Crystal & Space group & Case & Functional & Result \\
\hline
RuPtNi$_{2}$Si$_{8}$ & P$\bar{1}$ & cobalt dopant on a nickel site, 1 in every 6 substituted & r²SCAN & DOS near E$_{F}$ (about ±0.4 eV) 0.224 states/eV per atom \\
Mo$_{2}$Ru$_{3}$Co$_{3}$ & P$\bar{6}$m2 & neutral molybdenum vacancy defect (site 1 of 2), 24 atoms per supercell & HSEsol & DOS near E$_{F}$ (about ±0.4 eV) 0.511 states/eV per atom; DOS spin polarization near E$_{F}$ -7.56 %; cell spin magnetic moment 16.03 μB; max. atomic spin moment m$_{s}$ 2.131 μB \\
Au$_{3}$CuSn$_{3}$ & R$\bar{3}$ & - & r²SCAN+SOC & atomic volume 22.0 Å³ per atom \\
Sn2Si6C5Ge3 & Pm & - & r²SCAN & lattice constant a 6.178 Å; b 3.405 Å; c lattice constant 11.79 Å \\